DFT results

Task: estimate the HISS result for Mo3Co (Immm, no. 71) (under uniaxial strain of +1% in the [001] direction).
Answer: volume per atom 14.7 Å3/atom